Simulation summary

According to HSE06, Li2CaY3S6 (C2/m) has a density of states within about 0.4 eV of the Fermi energy of 0.203 states/eV per atom.
According to optB88-vdW, Ba3Au2Zn2P4 (P-3m1) has a density of states within about 0.4 eV of the Fermi energy of 0.153 states/eV per atom.
According to SCAN+rVV10, Nb7C2N5 (Immm) (-2% biaxial strain in the (010) plane) has a density of states within about 0.4 eV of the Fermi energy of 0.412 states/eV per atom.
According to HSE06, IrCo3Ni (Imm2) (-1% biaxial strain in the (010) plane) has a density of states within about 0.4 eV of the Fermi energy of 0.416 states/eV per atom and a highest spin moment of any atom of 2.176 Bohr magnetons.
At the r2SCAN level, Ba3FeSn2O9 (P-3m1) (uniaxial strain ∥ [11-20]: +0.8%) shows a density of states within about 0.4 eV of the Fermi energy of 0.113 states/eV per atom, a spin polarization P close to the Fermi level of 80.82 %, a highest spin moment of any atom of 3.521 Bohr magnetons, a total energy per atom referenced to zero strain of 0.496 meV/atom and a σ (uniaxial, tension positive) of 1.712 GPa.
According to vdW-DF2, Ga2SbNAs2 (P3m1) has a density of states within about 0.4 eV of the Fermi energy of 0.328 states/eV per atom.
At the LDA level, Hf3Ta2WN6 (P3m1) (-3% uniaxial strain along [11-20]) shows a density of states within about 0.4 eV of the Fermi energy of 0.297 states/eV per atom.
At the PBEsol level, La4AsS7 (P-4m2) shows a density of states within about 0.4 eV of the Fermi energy of 0.183 states/eV per atom.
Experiment gives unstrained CrPt (CuAu (L1_0) type, P4/mmm) an ordered moment of 2.24 μB (for Cr, 298 K, neutron diffraction). At the r2SCAN level, CrPt (Pmma) (biaxially strained by -3% in the (001) plane, cell otherwise fixed) shows a density of states within about 0.4 eV of the Fermi energy of 0.942 states/eV per atom, a highest spin moment of any atom of 2.853 Bohr magnetons, a total energy per atom referenced to zero strain of 33.99 meV/atom and a mean in-plane stress σ_∥ (positive = tensile) of -13.60 GPa.
According to r2SCAN, IrPtRh4Ni2Al8 (Imm2) (uniaxial strain ∥ [001]: -3%) has a density of states within about 0.4 eV of the Fermi energy of 0.417 states/eV per atom, a total energy per atom referenced to zero strain of 5.261 meV/atom and a σ (uniaxial, tension positive) of -0.022 GPa.
According to r2SCAN, Pb6Ge3Si5 (R3m) has a density of states within about 0.4 eV of the Fermi energy of 0.213 states/eV per atom.
According to r2SCAN, Sn3Si5C6Ge2 (P3m1) (biaxially strained by +1.6% in the (0001) plane, cell otherwise fixed) has a density of states within about 0.4 eV of the Fermi energy of 0.100 states/eV per atom.
At the optB86b-vdW level, InBi4Se7 (P-3m1) (remark: doubtful: the average over energy may be far from the value at the Fermi level itself, and can even change the other way) shows a density of states within about 0.4 eV of the Fermi energy of 0.242 states/eV per atom.
According to GAM, Ta6AgAu (P4/mmm) has a density of states within about 0.4 eV of the Fermi energy of 0.907 states/eV per atom.
According to r2SCAN, Hf3Zr2TiPd6 (Cmm2) has a density of states within about 0.4 eV of the Fermi energy of 0.862 states/eV per atom.
At the PBEsol level, Sn8GeC7 (P-4) shows a density of states within about 0.4 eV of the Fermi energy of 0.355 states/eV per atom.
According to r2SCAN+rVV10, Hf2CrSi2 (C2/m) (treated as non-magnetic) has a density of states within about 0.4 eV of the Fermi energy of 0.679 states/eV per atom.
At the r2SCAN+D3(BJ) level, C10H10AgN2S8 (P-1) shows a density of states within about 0.4 eV of the Fermi energy of 0.165 states/eV per atom.
At the r2SCAN+D3(BJ) level, Sn4Se5Te3 (P3m1) shows a density of states within about 0.4 eV of the Fermi energy of 0.446 states/eV per atom.
According to EV93, Ti7Pb4 (R-3m) (constrained to the Ti7Sn4 lattice) has a density of states within about 0.4 eV of the Fermi energy of 0.966 states/eV per atom.
According to r2SCAN, CdGd3O (R-3m) has a density of states within about 0.4 eV of the Fermi energy of 0.654 states/eV per atom and a highest spin moment of any atom of 7.112 Bohr magnetons.
At the r2SCAN level, Mn5Co6Si (Immm) (ε_biax = +3% in the (001) plane) shows a density of states within about 0.4 eV of the Fermi energy of 0.627 states/eV per atom, a spin polarization P close to the Fermi level of 60.30 % and a highest spin moment of any atom of 3.161 Bohr magnetons.
According to r2SCAN+rVV10, NiSe2 (Pa-3) has a density of states within about 0.4 eV of the Fermi energy of 0.642 states/eV per atom.
According to OFR2, YAg7O12 (Im-3) has a density of states within about 0.4 eV of the Fermi energy of 0.343 states/eV per atom.